At the RPBE level, substitutional indium (In_Cu) in copper (Cu) in Fm-3m, no. 225 (remark: the same calculation in PBEsol missed its lab check) shows an elastic dipole P, with Pij = P δij (positive for expansion of the host) of 8.2 eV. According to scalar-relativistic MP2, a free pair of neutral germanium and yttrium atoms (lowest state found, referenced to the free atoms) (remark: not checked against measurements) has an interaction potential at an internuclear distance of 1.5 Å of 18.12 eV, an interaction potential at an internuclear distance of 1.8 Å of 3.912 eV, an interaction potential at an internuclear distance of 2 Å of 0.391 eV and an interaction potential at an internuclear distance of 2.2 Å of -1.024 eV. At the HSE06 on r2SCAN geometries level, a Ga atom (neighbours O at 1.86, 1.92, 1.94 and 1.96 Å; H at 1.65 Å; nearest metal Zn at 2.81 Å; 1.65 Å from the defect) at interstitial H (charge -1; as H on metal; nearest metals Ga at 1.7 Å, Zn at 1.7 Å, Zn at 2.8 Å, Ga at 3.1 Å and Zn at 3.2 Å) in a-InGaZnO4 (remark: such values missed their lab check; a learned potential made the glass; usually not the lowest form at this charge) shows a gallium-71 quadrupolar coupling C_Q of 6.7 MHz and a quadrupolar asymmetry parameter ηQ of 0.45. At the r2SCAN+rVV10 level, the reaction Cr* + Hhfac(g) → Cr(hfac)* + H* (on O) at a top Cr atom (originally bonded to 5 O) on clean Cr2O3(01-12) (1.32 nm² surface cell) (remark: not checked against measurements) shows a ligand uptake energy (negative = exothermic) of -3.17 eV.